formula & symmetry & case & method & remark & result \\
\hline
cobalt occupying aluminum sites at a Σ7 (321)/[-111] symmetrical tilt boundary in RuAl with the CsCl structure & - & 1.0 solute atoms per nm² & DFT-r2SCAN & not checked against measurements & segregation energy from the same sort of site in bulk RuAl (negative if bound) (most stable site) -0.22 eV \\
Ti & P63/mmc & interstitial Fe & DFT-r2SCAN & - & magnetic moment of Fe 0 μB; relaxation volume 12.3 Å³; shortest Fe-Ti distance 2.05 Å \\
TiAlN$_{2}$ & I4$_{1}$/amd & interstitial P ($\mathrm{P_{i}}$) diffusion, at rest P takes a site of N and pushes that atom out & r2SCAN+rVV10 on rescaled r2SCAN geometries & not checked against measurements; the small cell strains the interstitial, raising its energy; the small cell strains the saddle, raising its energy & migration barrier for diffusion in three dimensions (without zero-point energy) 2.35 eV; migration barrier for diffusion in three dimensions (with zero-point energy from r2SCAN) 2.34 eV \\
pristine AlN(10-10) & - & N atom (in C2H6N; bonded to 2 C, and to 2 Al of the surface) of reacted Ta(NMe2)5 (split into C8H24N4Ta (on Al and N) and C2H6N (on Al)), coverage 0.59 per nm² & HSE06 ΔSCF on r2SCAN+rVV10 geometries & its lab check passed, but had no case like this; other products may be lower & core-level N 1s binding energy (from the vacuum level of the adsorbate-free surface, calibrated to one measured line) 403.06 eV; core-level N 1s binding-energy shift (relative to the substrate's own line) 1.94 eV \\
pristine (010) facet of Pnma NiSi (smallest lattice constant b) & - & C atom (bonded to 2 H, C and Zn, and to Ni of the surface) of intact adsorbed ZnEt2, coverage 0.44 per nm² & r2SCAN+rVV10 & the thin slab distorts; the surface is metastable, as it has a lower form; at best metastable, as a reacted form is lower & bond length C-H 1.10 Å; bond length C-C 1.53 Å; bond length C-Zn 2.13 Å; bond length C-Ni (to the surface) 2.17 Å; height above the adsorbate-free surface's top heavy atom 2.5 Å \\
rutile TiO2 with 1 Mg for Ti and 1 O vacancy in 8 formula units & - & lowest arrangement found, (101) film clamped to the lattice of SnO2, space group P1 & r2SCAN+rVV10 & not checked against measurements; for one orientation of the dopants; the film keeps a shear from its dopants' order & strain imposed on the film's plane through the basal lattice constant (positive if tensile) 3.23 %; strain imposed on the film's plane through lattice constant c (positive if tensile) 7.34 % \\
GaAlSb$_{2}$ & P-4m2 & vanadium atom occupying an Al lattice site, an ordered alloy & r2SCAN+rVV10 with HSE06 band edges & a charge may not be stable; a further charge may be stable; this method missed its lab check & highest stable charge 0.00 e; lowest stable charge -1 e \\
a free-standing (001) film of 6 cation layers cut from monoclinic (P21/c) ZrO2 & - & 2×1 cell, bare, doped with 1 Ge for Zr per 54 Å² cell, dopants in the outermost cation layer & PBEsol on r2SCAN+rVV10 geometries & not checked against measurements & solution energy (taking up rutile GeO2 and giving off monoclinic ZrO2) -0.560 eV per Ge; change on doping in the vacuum-level step (face near the dopants minus far face) -0.20 eV \\
monoclinic ZrO$_{2}$ & P2$_{1}$/c & nearest-neighbor $\mathrm{Y_{Zr}}$–$\mathrm{H_{i}}$ pair, charge 0, atom: Zr with 7 O at 2.09 to 2.20 Å and 1 H at 2.36 Å, 2.4 Å from the defect & DFT-r2SCAN & - & Bader charge of Zr (ground state) 2.65 e; change in the Bader charge of Zr (from the perfect crystal) -0.01 e \\
interstitial Ni in amorphous La$_{2}$O$_{3}$ & - & charge +2, mean over cells' lowest sites & DFT-r2SCAN & this method missed its lab check; a learned potential made the glass & distance from Ni to its nearest atom 1.89 Å \\
Ta(CH$_{3}$O)$_{4}$(NH$_{3}$)* → Ta(CH$_{3}$O)$_{3}$(NH$_{3}$)* + CH$_{3}$O* on TaN(10-11) (ε phase, N-term.) & - & - & optB88-vdW//rev-vdW-DF2 & the same calculation in rev-vdW-DF2 missed its lab check; the barrier may be too low, as DFT didn't follow the whole path & activation barrier from the adsorbed reactant 0.36 eV \\
MgO & - & nearest-neighbor $\mathrm{B_{Mg}}$–$\mathrm{Li_{Mg}}$ pair, in its lowest form at each charge & DFT-HSE06 & the supercell may bias an open shell's anisotropy; not checked against measurements & change in formation energy at a hydrostatic volume change of -1.5% (charge +1, Fermi level at the valence band top) 23 meV; change in formation energy at a hydrostatic volume change of +1.5% (charge +1, Fermi level at the valence band top) -34 meV; change in formation energy at -2% biaxial strain in the (001) plane in the most favourable orientation (charge +1, Fermi level at the valence band top) 39 meV; change in formation energy at +2% biaxial strain in the (001) plane in the most favourable orientation (charge +1, Fermi level at the valence band top) -80 meV; change in formation energy at -1% strain under uniaxial stress along [110] in the most favourable orientation (charge +1, Fermi level at the valence band top) 7 meV; change in formation energy at +1% strain under uniaxial stress along [110] in the most favourable orientation (charge +1, Fermi level at the valence band top) 0 meV \\
perovskite SrTiO3 with 4 Ba for Sr in 8 formula units & - & one quasi-random cell, (110) film clamped to the lattice of SrRuO3, space group Ama2, pseudocubic axes a ≤ b & PBEsol on r2SCAN+rVV10 geometries & not checked against measurements; functionals give different space groups; for one orientation of the dopants & mean Born effective charge of Sr along a 2.59 e; mean Born effective charge of Sr along b 2.59 e; mean Born effective charge of Sr along c 2.57 e; mean Born effective charge of Ba along a 2.78 e; mean Born effective charge of Ba along b 2.78 e; mean Born effective charge of Ba along c 2.76 e \\
amorphous In-Zn oxide (In:Zn = 2:1) & - & O atom (bonded to 3 In and 1 Zn at 2.07 to 2.21 Å), defect-free, quenched sample 6 & DFT-r2SCAN & such values missed their lab check; a learned potential made the glass & quadrupole coupling C_Q of ¹⁷O -2.67 MHz; field-gradient asymmetry η 0.82 \\
GaAs & F-43m & substitutional Au on the Ga site at the As core of the Lomer edge dislocation, Burgers vector 1/2⟨110⟩, line along ⟨110⟩, glide plane (001), core structure: 5/7 ring, one defect per 16.0 Å of line & DFT-r2SCAN & the crystal between the cell's cores is strongly sheared & distance from Au to its nearest atom (at the core, charge -2) 2.56 Å; Löwdin charge of Au (at the core, charge -2) 0.58 e; distance of its best site from the core's centre (charge -2) 3.1 Å; excess Voronoi volume of its best site in the clean core (charge -2) 18.9 % \\
amorphous 1:4:1 indium-gallium-zinc oxide & - & Ga atom (bonded to 5 O; to 4 O without the defect; 3.27 Å from the defect) at interstitial H (charge -1; as H on metal; nearest metals Ga at 1.6 Å, Ga at 1.6 Å, Ga at 2.5 Å, Ga at 3.1 Å and Ga at 3.3 Å) & DFT-r2SCAN & not checked against measurements; a learned potential made the glass; usually not the lowest form at this charge; includes a lasting rearrangement of the glass; without the cell's charged background, about 0.2 eV higher per unit of positive charge; with the core hole its sign may differ & initial-state Ga 1s binding-energy shift (relative to its element's mean in the defect-free film) 0.00 eV; initial-state Ga 1s binding-energy shift (relative to the same atom without the defect) 0.00 eV \\
Ru$_{2}$Al$_{3}$ & I4/mmm & $\mathrm{Ar_{i}}$ center, under 1 bar of Ar, if no compound forms & r2SCAN+rVV10 on rescaled r2SCAN geometries & not checked against measurements; the small cell strains the interstitial, raising its energy & log10 of the solubility in Ar atoms per host atom (100 °C) -156.3; log10 of the solubility in Ar atoms per host atom (400 °C) -89.9; log10 of the solubility in Ar atoms per host atom (800 °C) -59.1 \\
clean p(2×2)-reconstructed Si$_{0.5}$Ge$_{0.5}$(100) surface with asymmetric dimers & - & O atom (bonded to O, and to Ge of the surface) of intact adsorbed O2, coverage 0.82 per nm² & r2SCAN ΔSCF on r2SCAN+rVV10 geometries & not checked against measurements; one random arrangement of the alloy; at best metastable, as a reacted form is lower; less sure, as electrons probably drifted into a level that the hole pulls down & core-level O 1s binding-energy shift (relative to O bonded to 2 H in gaseous H2O) -3.94 eV; final-state (screening) part of the O 1s shift (relative to O bonded to 2 H in gaseous H2O) -5.17 eV \\
CO-precovered (3.0 nm⁻²), Si-terminated Mo$_{3}$Si(110) with adsorbed SiH$_{4}$ & - & 1.35 nm² cell & RPBE//rev-vdW-DF2 & the same calculation in rev-vdW-DF2 missed its lab check on clean surfaces & adsorption energy (negative if bound) -0.82 eV; change in adsorption energy from the clean surface (positive if weaker) 0.02 eV \\
anatase TiO$_{2}$ co-doped with 2 Mg and 4 Sb on Ti sites per 12 formula units & - & lowest arrangement found, stress-free, space group P-1 & DFT-PBEsol & not checked against measurements & lowest zone-center optical phonon (36-atom cell, no LO-TO splitting) 97 cm-1; highest zone-center optical phonon (36-atom cell, no LO-TO splitting) 822 cm-1 \\
MgZnSe2 & P-4m2 & Sc on Mg's site, an ordered alloy & r2SCAN+rVV10 & - & unpaired electrons (charge +1) 0.0; unpaired electrons (charge 0) 1 \\
first intermediate in the aqueous cleavage of the Si-Ge bond of SiH(OH)2-GeH3 (a cluster model of SiGe) by F⁻ with NH4⁺ & - & 3 further explicit waters, etchant at 1 mol/L, its parts already together, associative path; at this point: adduct & B3LYP-D4/C-PCM & - & Si-Ge distance (bond to the leaving group) 2.408 Å; Si-F distance (new bond) 1.832 Å; angle between the new bond and the bond to the leaving group 89 degrees \\
p(2×2) buckled-dimer reconstruction of clean Si(100) & - & band of the symmetric C-H stretch of CH3 bonded to N (5 modes per cell) at the reacting site after the step HfCp(NMe2)3 → Hf(C5H5)(NMe2)2* + NMe2*, 1.2 nm² cell & DFT-PBEsol & the product may have lower forms & harmonic wavenumber (intensity-weighted mean) 2869 cm-1 \\
gaseous MnCp(CO)(NCMe) & - & name: (acetonitrile)(carbonyl)(cyclopentadienyl)manganese & ωB97M-V//ωB97X-D3(BJ) & a ground state's spin is unsure & change in the cation's energy on relaxing from the neutral's geometry -0.55 eV \\
Si$_{2}$N$_{2}$O on (001)-oriented Si & - & N atom (bonded to 4 Si at 1.84 to 1.88 Å; 1.8 Å from the defect's centre; 2.9 Å into the amorphous Si2N2O from the interface) at a Si dangling bond (backed by two N and one O) (charge +1; 3.6 Å into the amorphous Si2N2O from the interface) in a stack & DFT-HSE06 & one small model of the interface & intrinsic-atomic-orbital (IAO) charge of N (ground state) -1.07 e \\
Si dangling bond with three Si back-bonds in the near-interface region of Si(001) covered by HfSiO$_{4}$ & - & 0.6 Å into the Si from interface 1, the upper (001) face of Si against HfSiO4, total charge 0, reaction: Si-H + HF → Si-F + H2 & HISS & one path at one site in one model; not checked against measurements & energy of the initial state relative to the neutral passivated site alone and HF in the gas -0.24 eV; energy of the transition state relative to the neutral passivated site alone and HF in the gas 1.30 eV; energy of the final state relative to the neutral passivated site alone and HF in the gas -0.50 eV; reaction energy from separated reactants to separated products -0.68 eV \\
the reaction COH* → OH* + C* on Al-terminated NiAl(100) & - & - & rev-vdW-DF2 & the saddle has no imaginary mode on a rigid slab & C-O distance in the transition state (breaking bond) 1.63 Å; net Bader charge on the adsorbate in the transition state -2.15 e; zero-point correction to the forward barrier -0.01 eV \\
EtOH adsorbed on β-Si3N4(0001) with 6.0 Cl and 6.0 NH per nm² & - & coverage 0.67 per nm², intact & r2SCAN+rVV10 & at best metastable, as a reacted form is lower in r2SCAN+rVV10 & net Bader charge on the adsorbate 0.00 e; vacuum level shift on adsorption -0.26 eV \\
HI(ads) on Cl-precovered Rh(111) with an Cl areal density of 7.0 × 10^14 cm⁻² & - & 1.01 nm² cell & rev-vdW-DF2 & this method missed its lab check on clean surfaces; an adsorbed state may be short-lived & adsorption energy (negative if bound) -0.37 eV; change in adsorption energy from the clean surface (positive if weaker) 0.39 eV \\
(111)-oriented aluminum with 10.9 × 10¹⁴ chlorine atoms/cm² added to its bare surface & - & recoil ejection of AlCl2 from the surface, kick along the outward normal to the group AlCl2 as a whole, which has 2 Al-Cl bonds to the surface and whose Al lies 1.96 Å below the highest atom, 0.83 nm² cell at 0 K & DFT-r2SCAN & - & mean length of its Al-Cl bonds to the surface (before the kick) 2.21 Å; mean Al-Cl bond length within the group (before the kick) 2.09 Å; total Bader charge of the group (before the kick) 0.78 e; Bader charge of the kicked Al (before the kick) 2.37 e; mean Bader charge of the Cl bonded to it (before the kick) -0.84 e \\
BH$_{3}$ on (CH$_{3}$)$_{3}$CN-precovered Mo(321) (3.0 (CH$_{3}$)$_{3}$CN/nm²) & - & 1.67 nm² cell & optB88-vdW//rev-vdW-DF2 & the same calculation in rev-vdW-DF2 missed its lab check on clean surfaces; the layer rearranges into a lower form than its reference; the search may have missed a lower arrangement of the layer & adsorption energy (negative if bound) -2.88 eV \\
C_O+H near the a-SiO$_{2}$/a-InGaZnO$_{4}$ interface (model 2) & - & 1.7 Å into the amorphous SiO2 from interface 1 & DFT-HSE06 & one site in one model; a metastable level; the passivant doesn't stay bonded at the defect; includes a wider rearrangement of the stack; an unsure charge correction; this method missed its lab check & transition level above valence band of amorphous InGaZnO4 (+4/+3) 2.02 eV \\